{"compound": "Se4Te2Ti3", "space_group": "P-3m1, No. 164", "system": "Sb incorporated on the Te sublattice, 1 out of 8", "method": "MACE-MPA-0 (machine-learned potential)", "remark": "doubtful: it includes the strain energy of another functional's geometry", "substitution energy [eV]": 0.95}
{"compound": "ordered KAgSi0.5Ge0.5O3", "space_group": "C2, No. 5", "system": "Ni incorporated on the Ag sublattice (site 2 of 2), 1 out of 6", "method": "DFT (PBEsol)", "substitution energy [eV]": 0.71}